Computed values

1. monoclinic ZrO<sub>2</sub>(010) sandwiched between TiN(001) electrodes with an excess of 5.5 O atoms/nm², added Mg atom (bonded to 5 O at 1.99 to 2.19 Å; 3.2 Å into the monoclinic ZrO2(010) from the electrode's outer plane) at Mg on Zr's site (3.2 Å into the monoclinic ZrO2(010) from the electrode's outer plane) in a stack: r²SCAN ΔSCF (remark: atoms' shifts narrowly missed their lab check; one small model of the interface; includes a wider rearrangement of the stack; the oxide's binding energies are probably too high) core-level Mg 2p binding energy (from the Fermi level, calibrated to one measured line) 50.00 eV